Calculated properties

DFT (PBEsol) gives the Ge$_{\mathrm{Mo}}^{×}$ defect (next to 10 Si) in W$_{2}$Mo$_{2}$GeSi$_{7}$ (P4mm) (48-site supercell) a density of states within about 0.4 eV of the Fermi level of 0.212 states/eV per atom.
DFT (r2SCAN) predicts that RhRu6 (C2/m) has a density of states within about 0.4 eV of the Fermi level of 1.032 states/eV per atom.
DFT (r2SCAN) predicts that the Ga$_{\mathrm{Al}}$ defect (site 1 of 3) in Pt$_{2}$NiAl$_{3}$ (P-4m2) (substituted fraction x = 1/12) has a density of states within about 0.4 eV of the Fermi level of 0.474 states/eV per atom.
hybrid DFT (HSE06) gives the V$_{\mathrm{Y}}^{×}$ defect in Y$_{2}$Fe$_{2}$CSi$_{2}$ (C2/m) (28-site supercell) a density of states within about 0.4 eV of the Fermi level of 0.312 states/eV per atom.
r2SCAN+SOC predicts that the V$_{\mathrm{In}}^{×}$ defect (site 6 of 6) in In$_{3}$N$_{2}$P (P3m1) (36-site supercell) has a density of states within about 0.4 eV of the Fermi level of 0.322 states/eV per atom.
BEEF-vdW gives Se substituting for S (next to 2 Ta and 1 W) in Ta3WS6Te2 (P1) (1 in 24) a density of states within about 0.4 eV of the Fermi level of 0.535 states/eV per atom.
DFT (PBEsol) gives a neutral Np-on-Al antisite in NpAl2 (Fd-3m) (24-atom cell) a density of states within about 0.4 eV of the Fermi level of 1.790 states/eV per atom, a spin polarisation near the Fermi level of 41.13 %, a net spin moment of the cell of 26.18 μB and a largest spin moment on one atom of 3.582 μB.
hybrid DFT (HSE06) gives Zr8Ni (I4/mmm) a density of states within about 0.4 eV of the Fermi level of 1.122 states/eV per atom.
DFT (r2SCAN) predicts that the Cu$_{\mathrm{Co}}$ defect (site 3 of 4) in CoFe (P4mm) (substituted fraction x = 1/16) has a density of states within about 0.4 eV of the Fermi level of 0.471 states/eV per atom, a spin polarisation near the Fermi level of -45.26 %, a net spin moment of the cell of 72.59 μB and a largest spin moment on one atom of 2.952 μB.
hybrid DFT (HSE06) gives the O$_{\mathrm{B}}$ defect in CrB-type NbB (Cmcm) (substituted fraction x = 1/14) a density of states within about 0.4 eV of the Fermi level of 0.249 states/eV per atom.
DFT (r2SCAN) gives the Vac$_{\mathrm{Mg}}^{×}$ defect in MgVF$_{6}$ (R-3) (32-site supercell) (remark: doubtful: the run may have ended in a false, metastable or unconverged electronic or spin state) a density of states within about 0.4 eV of the Fermi level of 0.232 states/eV per atom.
DFT-LDA gives ScHfN2 (R-3m) a density of states within about 0.4 eV of the Fermi level of 0.214 states/eV per atom.
MS0 gives Zr$_{6}$PtPd (Pm-3) a density of states within about 0.4 eV of the Fermi level of 1.079 states/eV per atom.
DFT (PBEsol) predicts that the V$_{\mathrm{Nb}}^{×}$ defect (site 3 of 5) in TaNb$_{7}$AsP$_{7}$ (P2) (32-site supercell) has a density of states within about 0.4 eV of the Fermi level of 0.430 states/eV per atom.
MS1 predicts that Hf$_{5}$Te$_{4}$ (I4/m) has a density of states within about 0.4 eV of the Fermi level of 0.534 states/eV per atom.
DFT (PBEsol) gives HfTiPt$_{3}$ (Cmcm) a density of states within about 0.4 eV of the Fermi level of 0.596 states/eV per atom and an energy of mixing from Hf2Pt3 and Ti2Pt3 in the I4/mmm structure of 9.241 meV/atom.